First-principles data

Li2TbYTe4 in #10 / r2SCAN+rVV10 / bulk modulus B: 40 GPa
Rb7LiHf22Te48 in #1 / r2SCAN+rVV10 / bulk modulus B: 27 GPa
HgSn6As18 in #166 / r2SCAN+rVV10 / bulk modulus B: 34 GPa
CeCoGa in #62 / DFT-r2SCAN / bulk modulus B: 70 GPa